At the PET-MAD, on structures that it relaxed and DFT didn't level, a (112) slab of tetragonal Cu6YSi2 (P4/mmm) (remark: on (112), with the saddle 0.47 eV below the gas) shows a H2O dissociation barrier starting from the gas-phase molecule, with energies and relaxed structures from a machine-learned interatomic potential of 0.00 eV.

According to PET-MAD, on structures that it relaxed and DFT didn't, a (111) slab of cubic Sn3Ni20B6 (Fm-3m) (remark: on the Ni6Sn side of (111), next to Ni) has a H2O dissociation barrier starting from the gas-phase molecule, with energies and relaxed structures from a machine-learned interatomic potential of 0.20 eV, a dissociation barrier of adsorbed H2O (MLIP, on MLIP-relaxed structures) of 0.70 eV, a transition-state energy for H2O dissociation (MLIP energies and geometries) of 0.20 eV and a MLIP energy of adjacent coadsorbed H2O fragments (MLIP-relaxed structures) of -1.25 eV.

According to PET-MAD, on structures that it relaxed and DFT didn't, a (0001) slab of rhombohedral In2Ti2N (R-3m) (remark: on (0001), next to In) has a H2O dissociation barrier starting from the gas-phase molecule, with energies and relaxed structures from a machine-learned interatomic potential of 0.87 eV, a dissociation barrier of adsorbed H2O (MLIP, on MLIP-relaxed structures) of 1.15 eV, a transition-state energy for H2O dissociation (MLIP energies and geometries) of 0.87 eV and a MLIP energy of adjacent coadsorbed H2O fragments (MLIP-relaxed structures) of 0.08 eV.